Computed values

Within r2SCAN, lithium at the magnesium position (Li_Mg) in MgW2O6 in Pmn2_1, #31 (1 of 4 replaced) is found to have an average DOS within approximately ±0.4 eV of the Fermi level of 0.296 states/eV per atom.
Within optB86b-vdW, Ti4Nb4Mo7Pb in Imma, #74 (dopants far apart) is found to have an average DOS within approximately ±0.4 eV of the Fermi level of 0.972 states/eV per atom.
Within HISS, Sr2Rh4Sn3Sb in P-4m2, #115 is found to have an average DOS within approximately ±0.4 eV of the Fermi level of 0.382 states/eV per atom.
Within PBEsol, sulfur at the tellurium position (S_Te) in rock-salt GaTe (1 of 27 replaced) (remark: doubtful) is found to have an average DOS within approximately ±0.4 eV of the Fermi level of 0.447 states/eV per atom.
The neutral bismuth vacancy (V_Bi) (6-fold site) in Bi4As3 in R-3m, #166 (28-atom simulation cell) was studied in r²SCAN+D4+SOC, where its average DOS within approximately ±0.4 eV of the Fermi level equals 0.438 states/eV per atom.
Within HSE06, the neutral argon interstitial (Ar_i) in Y5Ru2Au in Fmmm, #69 (32-atom simulation cell) is found to have an average DOS within approximately ±0.4 eV of the Fermi level of 0.594 states/eV per atom.
Within WC, zinc at the tin position (Zn_Sn) in HfPd9Sn2 in P4/mmm, #123 (1 of 4 replaced) is found to have an average DOS within approximately ±0.4 eV of the Fermi level of 0.462 states/eV per atom.
Within r2SCAN, a neutral Ir vacancy (site 1 of 3) in Ca2Ir5B4 in Fmmm (44-atom cell) is found to have an average DOS within approximately ±0.4 eV of the Fermi level of 0.203 states/eV per atom.
Within rVV10, TiTe3 in P-1, #2 is found to have an average DOS within approximately ±0.4 eV of the Fermi level of 0.419 states/eV per atom.
Within LDA, TiNbFe4 in F-43m is found to have an average DOS within approximately ±0.4 eV of the Fermi level of 1.428 states/eV per atom and a spin polarization near the Fermi level of -9.82 %.
Bismuth at the tantalum position (Bi_Ta) in C15 Laves phase TaV2 (x_Bi = 12.5%) was studied in LAK, where its average DOS within approximately ±0.4 eV of the Fermi level equals 1.016 states/eV per atom.
Indium at the platinum position (In_Pt) (site 3 of 3) in VPt3Se5Te3 in P3m1, #156 (1 of 9 replaced) was studied in rVV10, where its average DOS within approximately ±0.4 eV of the Fermi level equals 0.484 states/eV per atom, its spin polarization near the Fermi level equals 38.50 %, its M_tot per cell equals 4.24 μ_B and its maximum site-projected spin moment equals 1.678 μ_B.
Niobium at the tantalum position (Nb_Ta) in HfZrTa2Ge2 in I4mm, #107 (1 of 10 replaced) was studied in PBEsol, where its average DOS within approximately ±0.4 eV of the Fermi level equals 0.487 states/eV per atom.
Within PBEsol, a neutral gold antisite on the zinc site (Au_Zn) in TiAuZn2 in Fm-3m, #225 (32-atom simulation cell) is found to have an average DOS within approximately ±0.4 eV of the Fermi level of 0.752 states/eV per atom.
Within r2SCAN, Ba3SrAu4Sn2 in C2, #5 is found to have an average DOS within approximately ±0.4 eV of the Fermi level of 0.344 states/eV per atom and an alloy formation enthalpy from the Immm parent compounds Ba2Au2Sn and Sr2Au2Sn of 6.254 meV atom⁻¹.
Within PBEsol, strontium at the molybdenum position (Sr_Mo) in A15 Mo3Ge (1 of 24 replaced) is found to have an average DOS within approximately ±0.4 eV of the Fermi level of 0.514 states/eV per atom.